Computed values

With r²SCAN, we obtain for O-deficient site (V_O) with added N close to the a-HfO$_2$/a-SiO$_2$ interface (2.0 Å deep in a-HfO$_2$, measured from interface 1) (remark: one site in one model; the defect moves or rebonds away from this site; a lower structure may be missing; not checked against measurements) a ΔE of the passivation reaction with N$_2$ molecules as reference, E$_F$ = midgap of a-HfO$_2$ (ΔE < 0 exothermic) of -1.09 eV and a reaction energy of passivation by NH$_3$ with release of 3/2 H$_2$, Fermi level at midgap of amorphous HfO$_2$ (negative = exothermic) of -0.10 eV. With HSE, we obtain for an O vacancy with added N near the interface of amorphous SiO2 on β-Ga2O3(-201) (1.0 Å into the β-Ga2O3 from interface 1) (remark: one site in one model; not checked against measurements) a passivation reaction energy (negative if exothermic) exchanging atoms with N2 molecules (Fermi level at mid-gap of β-Ga2O3) of 1.74 eV and a passivation reaction energy (negative if exothermic) from NH3, releasing 3/2 H2 (Fermi level at mid-gap of β-Ga2O3) of 2.86 eV.